DFT results

Formula  Functional  Shortest interatomic distance to B at the top of the lowest hopping barrier [angstrom]  Elevation above the unadsorbed surface's outermost atom at the activated state of the easiest hop [angstrom]  Bader charge in the transition state (TS) of the easiest hop [e]  Magnitude of the adatom's Hirshfeld spin moment at the transition state of the lowest-barrier hop [Bohr magnetons]
a single Al adatom on monolayer h-BN under 1.5% of biaxial tension  r2SCAN+rVV10  2.99  2.89  0.07  0.81